First-principles data

Rh(111) (clean surface), surface Rh atom (bonded to H and 9 Rh; level with the adsorbate-free surface's top heavy atom; one of 3 alike) beside the adsorbed product of the step Et* → CH2=CH2* + H* (earlier: Et is adsorbed alone), surface concentration Γ = 1.01 nm⁻²; r2SCAN on r2SCAN+rVV10 geometries (remark: the product may have lower forms); ground-state QTAIM charge of Rh 0.01 e; q_Bader(Rh) with the core hole (hole charge included) -0.11 e